First-principles data

PBEsol on HSE06 geometries run on HfZrO4 (space group Pc), C on O's site next to Y on Zr's site, polar orthorhombic phase, Hf and Zr in alternate (001) planes, charge 0, spin 1/2, on the O site with 2 Hf and 1 Zr at a mean 2.11 Å, about C1 symmetry, nucleus: Hf with 6 O at 2.05 to 2.24 Å and 1 C at 2.17 Å, 2.17 Å from the atom with the most spin (remark: this charge is never the stable one) finished: net spin on the atom (in its Voronoi cell) = -0.005 electrons
HSE run on diamond-cubic Ge (space group Fd-3m), N on Ge's site next to a vacancy of Ge, at the measured lattice, charge -2, spin 1/2, about Cs symmetry, nucleus: Ge with 4 Ge at 2.45 to 2.47 Å, 4.28 Å from the atom with the most spin, mean of 2 alike (remark: probably depends on the cell's size; sensitive to the k-mesh) finished: net spin on the atom (in its Voronoi cell) = 0.021 electrons, net s spin on the atom (in its PAW sphere) = 0.002 electrons, net p spin on the atom (in its PAW sphere) = 0.011 electrons
DD-PBE0 on HSE06 geometries run on gallium arsenide, Si_Ga–N_As complex, charge 0, spin 1/2, about Cs symmetry, nucleus: Ga with 4 As at 2.45 to 2.48 Å, 6.7 Å from the atom with the most spin, mean of 2 alike (remark: this charge is never the stable one; probably depends on the cell's size) finished: net spin on the atom (in its Voronoi cell) = 0.012 electrons
DD-PBE0 on HSE06 geometries run on gallium nitride, P_N–Li_Ga complex, charge -1, spin 1/2, about C3v symmetry, nucleus: P with 3 Ga at 2.24 Å and 1 Li at 2.37 Å, part of the defect and with the most spin finished: net spin on the atom (in its Voronoi cell) = 0.496 electrons
HSE run on gallium phosphide, V_Ga–Te_P complex, charge +1, spin 3/2, about C3v symmetry, nucleus: P with 4 Ga at 2.36 Å, 3.79 Å from the atom with the most spin, mean of 6 alike (remark: the ground state is unsure) finished: net spin on the atom (in its Voronoi cell) = 0.045 electrons, net s spin on the atom (in its PAW sphere) = 0.002 electrons, net p spin on the atom (in its PAW sphere) = 0.028 electrons
r2SCAN on HSE06 geometries run on 4H-silicon carbide, Rh_Si center, 4H polytype, charge -1, spin 1, on the hexagonal site of Si, about Cs symmetry, nucleus: C with 4 Si at 1.87 to 1.89 Å, 4.77 Å from the atom with the most spin, mean of 4 alike (remark: the ground state is unsure) finished: net spin on the atom (in its Voronoi cell) = 0.017 electrons
DD-PBE0 on HSE06 geometries run on indium phosphide, Mn_In center, charge -1, spin 5/2, about Td symmetry, nucleus: Mn with 4 P at 2.48 Å, part of the defect and with the most spin finished: net spin on the atom (in its Voronoi cell) = 4.561 electrons
PBEsol on HSE06 geometries run on hexagonal lanthana (space group P-3m1), Cr_La center, charge -1, spin 2, about C1 symmetry, nucleus: Cr with 4 O at 2.00 to 2.11 Å, part of the defect and with the most spin finished: net spin on the atom (in its Voronoi cell) = 3.596 electrons
DD-PBE0 on HSE06 geometries run on quartz (silica) (space group P3221), Zr_Si–B_Si complex, charge 0, spin 1/2, about C1 symmetry, nucleus: Si with 4 O at 1.61 to 1.63 Å, 3.9 Å from the atom with the most spin finished: net spin on the atom (in its Voronoi cell) = -0.001 electrons
HSE run on hafnon (hafnium silicate), vanadium-for-hafnium substitution, charge 0, spin 1/2, about D2d symmetry, nucleus: Si with 4 O at 1.63 Å, 3.55 Å from the atom with the most spin, mean of 4 alike finished: net spin on the atom (in its Voronoi cell) = 0.001 electrons
r2SCAN on HSE06 geometries run on C-type yttria, Hf_Y–Ge_Y complex, charge -1, spin 1/2, on the Y site with 6 O at a mean 2.28 Å and the Y site with 6 O at a mean 2.28 Å, about C1 symmetry, nucleus: Hf with 6 O at 1.97 to 2.22 Å, part of the defect, 3.86 Å from the atom with the most spin finished: net spin on the atom (in its Voronoi cell) = -0.001 electrons
PBEsol on HSE06 geometries run on monoclinic zirconium dioxide, H_i–La_Zr complex, charge -1, spin 1/2, about C1 symmetry, nucleus: Zr with 7 O at 2.06 to 2.28 Å, 3.58 Å from the atom with the most spin (remark: this charge is never the stable one) finished: net spin on the atom (in its Voronoi cell) = 0.020 electrons
r2SCAN on HSE06 geometries run on monoclinic hafnia (space group P21/c), Ti_Hf–S_O complex, charge +1, spin 1/2, on the O site with 3 Hf at a mean 2.08 Å, about C1 symmetry, nucleus: Hf with 6 O at 2.07 to 2.19 Å and 1 S at 2.49 Å, 2.49 Å from the atom with the most spin (remark: this charge is never the stable one) finished: net spin on the atom (in its Voronoi cell) = -0.002 electrons
HSE run on silicon, Be_i center, charge +1, spin 1/2, about D3d symmetry, nucleus: Si with 4 Si at 2.35 to 2.36 Å, 5.92 Å from the atom with the most spin, mean of 2 alike finished: net spin on the atom (in its Voronoi cell) = 0.007 electrons, net s spin on the atom (in its PAW sphere) = 0.001 electrons, net p spin on the atom (in its PAW sphere) = 0.002 electrons
r2SCAN on HSE06 geometries run on diamond (carbon), N_C–As_C complex, charge +1, spin 1/2, about Cs symmetry, nucleus: C with 4 C at 1.53 to 1.55 Å, 2.34 Å from the atom with the most spin finished: net spin on the atom (in its Voronoi cell) = 0.022 electrons
HSE run on rutile (titanium dioxide), Mn_Ti center, charge 0, spin 3/2, about D2h symmetry, nucleus: Ti with 6 O at 1.93 to 1.99 Å, 2.93 Å from the atom with the most spin, mean of 2 alike finished: net spin on the atom (in its Voronoi cell) = 0.005 electrons, net s spin on the atom (in its PAW sphere) = 0.002 electrons, net p spin on the atom (in its PAW sphere) = 0.001 electrons, net d spin on the atom (in its PAW sphere) = 0.004 electrons
PBEsol on HSE06 geometries run on rutile tin dioxide (space group P42/mnm), Os_Sn center, charge +3, spin 1/2, about D2h symmetry, nucleus: Os with 6 O at 1.85 to 1.89 Å, part of the defect and with the most spin finished: net spin on the atom (in its Voronoi cell) = 0.543 electrons
PBEsol on HSE06 geometries run on beta-Si3N4 (space group P63/m), vanadium (V, which isn't a vacancy) on Si's site, charge -2, spin 3/2, about Cs symmetry, nucleus: Si with 4 N at 1.66 to 1.75 Å, 3.18 Å from the atom with the most spin, mean of 2 alike finished: net spin on the atom (in its Voronoi cell) = 0.014 electrons
DD-PBE0 on HSE06 geometries run on beta-gallium(III) oxide, Ir_Ga center, charge +1, spin 1/2, on the Ga site with 6 O at a mean 2.00 Å, about Cs symmetry, nucleus: Ga with 4 O at 1.82 to 1.88 Å, 3.37 Å from the atom with the most spin, mean of 2 alike finished: net spin on the atom (in its Voronoi cell) = 0.000 electrons
PBEsol on HSE06 geometries run on zinc-blende SiGe, Cr_Si center, an ordered alloy, charge -1, spin 3/2, about C3v symmetry, nucleus: Si with 4 Ge at 2.37 to 2.40 Å, 4.07 Å from the atom with the most spin, mean of 3 alike (remark: may be spin-contaminated) finished: net spin on the atom (in its Voronoi cell) = 0.008 electrons